orthorhombic barium monoferrite in Cmc2_1, No. 36
functional: r2SCAN+U
energy lowering from the trial's own spin structure to the most stable one found, whether collinear or non-collinear: 0.0 meV per magnetic atom
energy lowering due to spin noncollinearity with the structure frozen: 0.0 meV per magnetic atom
energy gain of noncollinear order over the lowest collinear state: 0.0 meV per magnetic atom
noncoplanar energy gain ΔE vs. the lowest collinear or coplanar spin arrangement: 0.0 meV per magnetic atom
EFM − E_min (minimum over collinear and non-collinear orders): 313 meV per magnetic atom
magnetisation μ₀M with spins free to rotate: 0.00 T

orthorhombic FeLi2O3Rb in Cmcm, No. 63
functional: r2SCAN+U
energy lowering from the trial's own spin structure to the most stable one found, whether collinear or non-collinear: 0.0 meV per magnetic atom
energy lowering due to spin noncollinearity with the structure frozen: 0.0 meV per magnetic atom
energy gain of noncollinear order over the lowest collinear state: 0.0 meV per magnetic atom
noncoplanar energy gain ΔE vs. the lowest collinear or coplanar spin arrangement: 0.0 meV per magnetic atom
EFM − E_min (minimum over collinear and non-collinear orders): 152 meV per magnetic atom
magnetisation μ₀M with spins free to rotate: 0.00 T

monoclinic Mn5O8 in C2/m, No. 12
functional: r2SCAN+U
energy lowering from the trial's own spin structure to the most stable one found, whether collinear or non-collinear: 0.0 meV per magnetic atom
energy lowering due to spin noncollinearity with the structure frozen: 0.0 meV per magnetic atom
energy gain of noncollinear order over the lowest collinear state: 0.0 meV per magnetic atom
noncoplanar energy gain ΔE vs. the lowest collinear or coplanar spin arrangement: 0.0 meV per magnetic atom
EFM − E_min (minimum over collinear and non-collinear orders): 1 meV per magnetic atom
magnetisation μ₀M with spins free to rotate: 0.00 T

orthorhombic O3RuY in Pnma, No. 62
functional: DFT (r2SCAN)
energy lowering from the trial's own spin structure to the most stable one found, whether collinear or non-collinear: 0.0 meV per magnetic atom
energy lowering due to spin noncollinearity with the structure frozen: 0.0 meV per magnetic atom
energy gain of noncollinear order over the lowest collinear state: 0.0 meV per magnetic atom
noncoplanar energy gain ΔE vs. the lowest collinear or coplanar spin arrangement: 0.0 meV per magnetic atom
EFM − E_min (minimum over collinear and non-collinear orders): 8.8 meV per magnetic atom
magnetisation μ₀M with spins free to rotate: 0.00 T

SrFe2O4 in P21/c
functional: r2SCAN+U
energy lowering from the trial's own spin structure to the most stable one found, whether collinear or non-collinear: 0.0 meV per magnetic atom
energy lowering due to spin noncollinearity with the structure frozen: 0.0 meV per magnetic atom
energy gain of noncollinear order over the lowest collinear state: 0.0 meV per magnetic atom
noncoplanar energy gain ΔE vs. the lowest collinear or coplanar spin arrangement: 0.0 meV per magnetic atom
EFM − E_min (minimum over collinear and non-collinear orders): 272 meV per magnetic atom
magnetisation μ₀M with spins free to rotate: 0.00 T

perovskite manganese titanate
functional: DFT (r2SCAN)
energy lowering from the trial's own spin structure to the most stable one found, whether collinear or non-collinear: 0.6 meV per magnetic atom
energy lowering due to spin noncollinearity with the structure frozen: 0.6 meV per magnetic atom
angle between the nearest non-collinear spins: 120 deg
energy gain of noncollinear order over the lowest collinear state: 0.6 meV per magnetic atom
noncoplanar energy gain ΔE vs. the lowest collinear or coplanar spin arrangement: 0.0 meV per magnetic atom
EFM − E_min (minimum over collinear and non-collinear orders): 34 meV per magnetic atom

perovskite yttrium chromite
functional: DFT (r2SCAN)
energy lowering from the trial's own spin structure to the most stable one found, whether collinear or non-collinear: 0.0 meV per magnetic atom
energy lowering due to spin noncollinearity with the structure frozen: 0.0 meV per magnetic atom
energy gain of noncollinear order over the lowest collinear state: 0.0 meV per magnetic atom
noncoplanar energy gain ΔE vs. the lowest collinear or coplanar spin arrangement: 0.0 meV per magnetic atom
EFM − E_min (minimum over collinear and non-collinear orders): 34 meV per magnetic atom
magnetisation μ₀M with spins free to rotate: 0.00 T

rhombohedral Fe5O8Si in R3m, No. 160
functional: r2SCAN+U
energy lowering from the trial's own spin structure to the most stable one found, whether collinear or non-collinear: 0.0 meV per magnetic atom
energy lowering due to spin noncollinearity with the structure frozen: 0.0 meV per magnetic atom
energy gain of noncollinear order over the lowest collinear state: 0.0 meV per magnetic atom
noncoplanar energy gain ΔE vs. the lowest collinear or coplanar spin arrangement: 0.0 meV per magnetic atom
EFM − E_min (minimum over collinear and non-collinear orders): 129 meV per magnetic atom
magnetisation μ₀M with spins free to rotate: 0.96 T

h-ferroferric oxide in Cmcm, No. 63
functional: r2SCAN+U
energy lowering from the trial's own spin structure to the most stable one found, whether collinear or non-collinear: 0.6 meV per magnetic atom
energy lowering due to spin noncollinearity with the structure frozen: 0.6 meV per magnetic atom
angle between the nearest non-collinear spins: 32 deg
energy gain of noncollinear order over the lowest collinear state: 0.6 meV per magnetic atom
noncoplanar energy gain ΔE vs. the lowest collinear or coplanar spin arrangement: 0.0 meV per magnetic atom
EFM − E_min (minimum over collinear and non-collinear orders): 107 meV per magnetic atom